Computed values

compound	symmetry	theory	result
PdRb2TeO5	Imma	r2SCAN meta-GGA	G-modulus 49 GPa; modulus of elasticity 124 GPa
RbKLaNbO5	P4/nmm	r2SCAN meta-GGA	ρ 4.62 g cm⁻³; energy above the convex hull of competing phases -5 meV per atom; cohesive energy (E_coh) 5.80 eV per atom